Calculated properties

Crystal; Symmetry; Case; Theory; Remark; Result
La2Pd2In; P4/mbm; -; HSE; -; mean density of states in a window of roughly ±0.2 eV centred on EF 0.401 states/eV per atom
Nb4Mo2Si3Ge; Imma; -; HSE; -; calculated energy band gap 0.00 eV
Ir₃CuAl₃; R3m, rhombohedral; -; r²SCAN; -; volume 14.1 A^3/atom
MnPd5As; P4/mmm; -; GGA-PBEsol; not the ground state; "mean density of states in a window of roughly ±0.4 eV centred on EF 0.411 states/eV per atom; maximum spin magnetic moment on a single atom 3.964 μ_B"
2H-CuGaO2; P63/mmc; -1% uniaxial strain along [0001]; GGA-PBEsol; -; static dielectric constant 10.3
W₈Re; I4/mmm, tetragonal; -; r²SCAN; -; B0 328 GPa
SrRh₂SiGe; Fmm2, orthorhombic; Fmm2 ordered phase; r²SCAN; -; "mean density of states in a window of roughly ±0.4 eV centred on EF 0.317 states/eV per atom; relative energy E_rel (reference: I4mm ordering) -0.564 meV per atom"
FeZnZr₂O₆; R3, rhombohedral; -; PET-OMat-S (machine-learned potential); without LO-TO splitting; maximum zone-center phonon frequency (no LO-TO splitting) 627 1/cm
InB₃P₃As; Cm, monoclinic; at 6 GPa; SevenNet-0 (machine-learned potential); -; volume 14.1 A^3/atom
CsKGe₂As₂; P3m1, trigonal; -; GGA-PBEsol; -; "absorption edge at α = 10 μm⁻¹ 1.532 eV; reflectance (589 nm) 36.93 %; real part of the complex refractive index at 589 nm 3.772; imaginary part of the refractive index at 589 nm 1.071; real part of the complex refractive index at 193 nm 1.080; imaginary part of the refractive index at 193 nm 1.930"
Pb2CoSbO6; Fm-3m; -; mBEEF; -; formation energy per atom -1.24 eV per atom
strontium oxide; Pm-3m, cubic; at 10 GPa; HSE; doubtful; hole effective mass mh* harmonically averaged over directions 0.694 m_0
VGe2; P6222; -1% biaxial strain in the (0001) plane; GGA-PBEsol; -; "E_strain 3.167 meV per atom; mean in-plane stress (negative in compression) -3.484 GPa"
Cs₄Te₃Se; Pm, monoclinic; -; r²SCAN; -; "absorption edge at α = 10 μm⁻¹ 1.934 eV; reflectance (589 nm) 21.46 %; real part of the complex refractive index at 589 nm 2.428; imaginary part of the refractive index at 589 nm 0.784; real part of the complex refractive index at 193 nm 1.433; imaginary part of the refractive index at 193 nm 1.208"
Sr₂NbN₃; C2/c, monoclinic; biaxially strained by -1% in the (001) plane; r²SCAN; -; volume 17.5 A^3/atom
Ti₃PbO; Pm-3m, cubic; -; r2SCAN+rVV10; -; "mean density of states in a window of roughly ±0.2 eV centred on EF 0.694 states/eV per atom; near-EF spin polarization -2.66 %; maximum spin magnetic moment on a single atom 0.845 μ_B"